Calculated properties

r²SCAN gives Sc2HfCuAu2Zn3 (space group Amm2) an average QTAIM atomic volume of Sc of 11.1 Å^3, an average QTAIM atomic volume of Hf of 14.5 Å^3, an average QTAIM atomic volume of Cu of 16.6 Å^3, an average QTAIM atomic volume of Au of 26.3 Å^3 and an average QTAIM atomic volume of Zn of 16.5 Å^3.

r²SCAN predicts that orthorhombic Rh6WMg5 (space group Immm) has an average QTAIM atomic volume of Mg of 5.1 Å^3, an average QTAIM atomic volume of W of 14.4 Å^3 and an average QTAIM atomic volume of Rh of 22.8 Å^3.

r²SCAN predicts that orthorhombic Ag6YCa5 (space group Cmmm) has an average QTAIM atomic volume of Ca of 15.1 Å^3, an average QTAIM atomic volume of Y of 17.6 Å^3 and an average QTAIM atomic volume of Ag of 34.0 Å^3.

r²SCAN gives AgCd3Zr3F20 (space group P63/m) an average QTAIM atomic volume of Ag of 15.2 Å^3, an average QTAIM atomic volume of Cd of 14.0 Å^3, an average QTAIM atomic volume of Zr of 9.5 Å^3 and an average QTAIM atomic volume of F of 15.4 Å^3.